MAX-phase Ti2AlN(0001) on top of cubic InP(110) by r2SCAN+rVV10 (remark: this method failed a lab check: work of separation) => ideal work of separation 3.02 J m-2